Calculated properties

silicon dangling bond back-bonded to three O atoms with an H atom added, near the interface of SiO2 on silicon(110) (model 2), at a depth of 3.5 Å in amorphous SiO2 from interface 1 by r2SCAN meta-GGA (remark: one site in one model; shallow levels aren't counted; a lower structure may be missing) → equilibrium charge state for any Fermi level position in the Si gap 0.00 e